At the DFT-r2SCAN level, Ti<sub>2</sub>MoGa<sub>3</sub> [#65] shows a fractional change in magnetic moment per fractional change in volume of 3.86 and a bulk modulus of 145 GPa.